Simulation summary

[r2SCAN+rVV10] SnS in P3m1: electron eff. mass (ab plane) = 0.36 mₑ, effective mass of electrons along the crystallographic c axis = 0.50 mₑ [experimental value: SnS (Pnma): electron mass 0.45 m_e (density-of-states, approximate); SnS (orthorhombic, Pnma): electron mass 0.45 m_e (density-of-states)]
[r2SCAN+U] Ac2AlVO6 in C2/m: electron m* (∥ b) = 1.3 mₑ, effective mass of electrons along the crystallographic c axis = 1.3 mₑ